Q: What does PBE0@PBE give for a (10-10)-oriented hexagonal MgZnSe2 surface [#186] (thickness t = 10.8 Å)?
A: The calculated VBM–CBM gap is 3.42 eV.